Calculated properties

According to TM, the (100) facet of BaMgBiF (space group P4/nmm, no. 129) (thickness t = 13.9 Å) (remark: doubtful: it includes the strain energy of another functional's geometry) has a surface energy of 0.7 J/m2. According to MACE-MPA-0 (machine-learned potential), the (001) facet of GdLuO$_{3}$ (space group Pnma, no. 62) (thickness t = 8.4 Å) has a surface energy of 1.4 J/m2. At the AM05 level, the (001) facet of germanium ditelluride (space group C2/c, no. 15) (thickness t = 17.2 Å) (remark: doubtful: it includes the strain energy of another functional's geometry) shows a surface energy of 0.3 J/m2. According to r2SCAN, the (100) facet of CaCu$_{2}$Al$_{2}$ (space group P4/nmm, no. 129) (thickness t = 8.3 Å) has a surface energy of 1.1 J/m2. At the optB86b-vdW level, the (110) facet of CrNi$_{5}$ (space group P4/mmm, no. 123) (thickness t = 6.9 Å) (remark: doubtful: it includes the strain energy of another functional's geometry) shows a surface energy of 2.8 J/m2. At the r2SCAN level, the (001) facet of TaPt$_{2}$ (space group Cmcm, no. 63) (thickness t = 9.5 Å) shows a surface energy of 2.0 J/m2. At the r2SCAN level, the (0001) facet of cadmium(II) oxide (space group P6$_{3}$/mmc, no. 194) (thickness t = 9.5 Å) shows a surface energy of 0.6 J/m2. In the lab, CdO (Fm-3m) shows a mean surface energy of 0.5 J/m² (rough surface enthalpy from heat of dissolution of powder, heat of solution calorimetry). According to HSE06, the (010) facet of BaPt$_{2}$GeBi (space group P2$_{1}$/m, no. 11) (thickness t = 4.7 Å) (remark: doubtful: it includes the strain energy of another functional's geometry) has a surface energy of 0.6 J/m2. At the PET-OMat-S (machine-learned potential) level, the (110) facet of LaNiGe$_{2}$ (space group Pnma, no. 62) (thickness t = 9.0 Å) shows a surface energy of 1.0 J/m2. At the PBEsol level, the (11-20) surface of HfTiInN (space group P-3m1) (7.9 Å film) shows a surface energy of 2.0 J/m2. At the r²SCAN+SOC level, the (10-10) facet of Sc$_{4}$PtCu$_{2}$Ga (space group R-3m, no. 166) (thickness t = 4.0 Å) (remark: doubtful: it includes the strain energy of another functional's geometry) shows a surface energy of 1.6 J/m2. According to HISS, the (11-20) facet of Co$_{2}$PtNiCu$_{4}$ (space group P3m1, no. 156) (thickness t = 5.1 Å) (remark: doubtful: it includes the strain energy of another functional's geometry) has a surface energy of 1.4 J/m2. According to HSE06, the (001) facet of LaRhAl$_{2}$ (space group Cmcm, no. 63) (thickness t = 10.9 Å) (remark: doubtful: it includes the strain energy of another functional's geometry) has a surface energy of 1.4 J/m2. At the r2SCAN level, the (100) facet of Ti$_{3}$GaC (space group P4/mbm, no. 127) (thickness t = 11.6 Å) shows a surface energy of 2.4 J/m2. At the AM05 level, the (100) facet of Sr$_{2}$Ag$_{2}$Ga (space group C2/c, no. 15) (thickness t = 20.0 Å) (remark: doubtful: it includes the strain energy of another functional's geometry) shows a surface energy of 0.7 J/m2. According to PET-OMat-S (machine-learned potential), the (100) surface of Y2Pd2In (space group P4/mbm) (3.8 Å film) has a surface energy of 1.2 J/m2. According to r2SCAN, the (001) facet of AgCuSb (space group P4/nmm, no. 129) (thickness t = 12.6 Å) has a surface energy of 0.5 J/m2. At the HSE06 level, the (100) surface of In6GaSn2 (space group C2/m) (6.2 Å film) (remark: doubtful: it includes the strain energy of another functional's geometry) shows a surface energy of 0.4 J/m2. At the r2SCAN level, the (10-11) facet of Nb$_{6}$Ni$_{7}$ (space group R-3m, no. 166) (thickness t = 4.1 Å) shows a surface energy of 2.7 J/m2. At the HSE06 level, the (11-20) facet of YFeGe$_{2}$ (space group R-3m, no. 166) (thickness t = 8.0 Å) (remark: not the ground state; doubtful: it includes the strain energy of another functional's geometry) shows a surface energy of 0.8 J/m2. According to HSE06, the (10-10) facet of WRh$_{5}$ (space group P-62m, no. 189) (thickness t = 12.2 Å) (remark: doubtful: it includes the strain energy of another functional's geometry) has a surface energy of 2.8 J/m2. At the LDA level, the (10-10) facet of UPdGa (space group P-62m, no. 189) (thickness t = 17.6 Å) (remark: doubtful: it includes the strain energy of another functional's geometry) shows a surface energy of 1.9 J/m2. According to BEEF-vdW, the (110) facet of Nb$_{2}$WMo (space group Fm-3m, no. 225) (thickness t = 9.0 Å) (remark: doubtful: it includes the strain energy of another functional's geometry) has a surface energy of 2.7 J/m2. At the r2SCAN level, the (100) facet of BaPtSi$_{3}$ (space group I4mm, no. 107) (thickness t = 8.8 Å) shows a surface energy of 0.9 J/m2. According to PET-MAD-S 1.6 (machine-learned potential), the (001) facet of BaCuSi (space group P2$_{1}$3, no. 198) (thickness t = 13.1 Å) has a surface energy of 0.8 J/m2. According to PET-OMat-S (machine-learned potential), the (10-10) surface of MgY2Rh3 (space group P-3m1) (4.0 Å film) (remark: doubtful: this method may have relaxed the cell to another structure than the given one) has a surface energy of 1.4 J/m2. At the LDA level, the (010) surface of PbCd2SeTe2 (space group Cm) (9.0 Å film) (remark: doubtful: it includes the strain energy of another functional's geometry) shows a surface energy of 0.3 J/m2. At the TM level, the (001) facet of wolframite-type magnesium molybdate (space group P2/c, no. 13) (thickness t = 9.8 Å) (remark: doubtful: it includes the strain energy of another functional's geometry) shows a surface energy of 1.1 J/m2. According to r2SCAN, the (010) surface of Mg2SiO4 (space group Fddd) (7.0 Å film) has a surface energy of 1.1 J/m2. According to MACE-MPA-0 (machine-learned potential), the (100) facet of Fe$_{10}$Si (space group C2/m, no. 12) (thickness t = 14.9 Å) has a surface energy of 2.8 J/m2. At the WC level, the (010) facet of PtNiZn$_{3}$ (space group C2/c, no. 15) (thickness t = 13.6 Å) (remark: doubtful: it includes the strain energy of another functional's geometry) shows a surface energy of 1.1 J/m2. At the LDA level, the (110) surface of Pb3Se2Te (space group P2/m) (3.8 Å film) (remark: doubtful: it includes the strain energy of another functional's geometry) shows a surface energy of 0.6 J/m2.